crystal, space group, case, method, result
Fr₂TiH₆, P3̄m1, -, r2SCAN meta-GGA, elastic constant C13 6.73 GPa; elastic constant C33 15.15 GPa; elastic constant C44 8.28 GPa; Poisson's ratio (Hill average) 0.251; longitudinal speed of sound in a polycrystal 2.247 km/s; transverse speed of sound in a polycrystal 1.295 km/s
Ir₈Cu, I4/mmm, -, DFT-LDA, density of states within about 0.2 eV of the Fermi level 1.134 states/eV per atom
Ca₂TeF₂, P3̄m1, -1.5% biaxial strain parallel to (112̄0), MACE-MPA-0 (machine-learned potential), volume 20.9 Å³ per atom
CrCo₂PdN, P4/mmm, +2.4% strain applied along the [001] axis, PBEsol+SOC, net magnetic moment 0.99 μB per atom